DFT results

Q: What does TASK give for wurtzite CdTe?
A: The calculated excess of the least direct gap over the band gap in TASK is 0.00 eV.

Task: estimate the TASK result for orthorhombic AgHg₂BS₄ (space group Pmn2₁).
Answer: calculated excess of the least direct gap over the band gap in TASK 0.00 eV

Q: What does TASK give for trigonal RbPSe₃ (space group P3₁21)?
A: The calculated excess of the least direct gap over the band gap in TASK is 0.00 eV.

Q: What does TASK give for monoclinic CsTa(PO₄)₂ (space group C2/m)?
A: The calculated excess of the least direct gap over the band gap in TASK is 0.08 eV.

Task: estimate the TASK result for InNbO4 (space group P2/c).
Answer: calculated excess of the least direct gap over the band gap in TASK 0.07 eV

Q: What does TASK give for monoclinic Sr₂ScF₇ (space group P2₁/c)?
A: The calculated excess of the least direct gap over the band gap in TASK is 0.02 eV.

Q: What does TASK give for tetragonal CsCuMgS₂ (space group I-4m2)?
A: The calculated excess of the least direct gap over the band gap in TASK is 0.03 eV.

Task: estimate the TASK result for SnAs2S6 (space group R3).
Answer: calculated excess of the least direct gap over the band gap in TASK 0.35 eV